Within r2SCAN+U, Ca3Fe2Ge3O12 (Ia-3d, cubic) (remark: without LO-TO splitting) is found to have a highest optical phonon frequency at Γ of 819 cm⁻¹.

Cu3AsSe2S2 (C2) was studied in r²SCAN (remark: without LO-TO splitting), where its highest optical phonon frequency at Γ equals 301 cm⁻¹.

Within r²SCAN, CaBi2RuO6 (C2) (remark: without LO-TO splitting) is found to have a highest optical phonon frequency at Γ of 641 cm⁻¹.

Within r2SCAN+U, ZrTiMoO6 (Pc, monoclinic) (remark: without LO-TO splitting) is found to have a highest optical phonon frequency at Γ of 784 cm⁻¹.

Within r2SCAN+U, NaNiH3 (Pm-3m, cubic) (remark: without LO-TO splitting) is found to have a highest optical phonon frequency at Γ of 1427 cm⁻¹.

Ba3CaGe2O8 (P-3m1) was studied in r²SCAN (remark: has imaginary modes; without LO-TO splitting), where its highest optical phonon frequency at Γ equals 823 cm⁻¹.

Within r²SCAN, Cs2PO3F (Pnma, orthorhombic) (remark: without LO-TO splitting) is found to have a highest optical phonon frequency at Γ of 1188 cm⁻¹.

Within r²SCAN, Ga7S10 (R32, rhombohedral) (remark: without LO-TO splitting) is found to have a highest optical phonon frequency at Γ of 411 cm⁻¹.